Computed values

PBEsol predicts that the orthorhombic InAl₂Sb₃ (010) surface (Imm2) (13.3-Å-thick slab) has an ionization potential (IP) of 4.73 eV.

PET-OMat-S (machine-learned potential) predicts that the orthorhombic Ti₃ZnAl (010) surface (Cmcm) (10.3-Å-thick slab) has a surface energy of 1.94 J/m2.